[r²SCAN+rVV10] TiN(111):F (one F in each N site of the next layer to grow), (cyclopentadienyl)tris(dimethylamido)hafnium adsorbed, cell footprint 0.93 nm²: shortest distance from the molecule's H to the surface's F = 2.42 Å, net Bader charge of the adsorbed molecule = 0.05 e
[r²SCAN+rVV10] amorphous SiO2 with 4.1 × 10¹⁴ F atoms/cm², (1-ethyl-1,4-cyclohexadiene)(ethylbenzene)ruthenium adsorbed, cell footprint 1.45 nm² (remark: crowded by its periodic images; one patch of a glass that a learned potential made; the slab has a lower form): shortest distance from the molecule's H to the surface's F = 2.50 Å, net Bader charge of the adsorbed molecule = 0.05 e